r2SCAN predicts that FeHf4Si(101) surface (space group P4/mcc, No. 124) (slab thickness = 6.1 Å) has a work function of 3.79 eV.
PBEsol gives NiFe5Hf6 (space group Immm, No. 71) a lowest optical phonon at the zone centre (negative if imaginary) of 80.42 cm⁻¹.